Zn7S4Te3 [R3m], Sb substituting for Te (site 1 of 3), 1 in 9 | DFT-r2SCAN | substitution energy 1.39 eV
AgCu2I4 [I-4, No. 82], Te dopant on an I site, 1 out of 20 | DFT (LDA) (remark: doubtful: it includes the strain energy of another functional's geometry) | substitution energy 1.33 eV
Zr2GaSb3 [P-4m2], Zn substituting for Ga, 1 in 4 | rVV10 | substitution energy 0.22 eV
Ba2Bi2O7 [Imma], Sb substituting for Bi (site 1 of 2), 1 in 8 | DFT-HSE06 | substitution energy -2.37 eV
ZrTi4Ir [C2/m, No. 12], Mo dopant on a Ti site (13-fold site), 1 out of 24 | BEEF-vdW (remark: doubtful: it includes the strain energy of another functional's geometry) | substitution energy -0.07 eV
InGa2TeSe2 [P3m1], S substituting for Te (site 2 of 2), 1 in 8 | r²SCAN+D3(BJ) | substitution energy -0.75 eV
B2 TiRu, Rh dopant on a Ti site, 1 out of 16 | DFT-PBEsol | substitution energy 2.52 eV
ScPt6In [P4/mmm, No. 123], Cd dopant on an In site, 1 out of 4 | DFT-r2SCAN | substitution energy 0.83 eV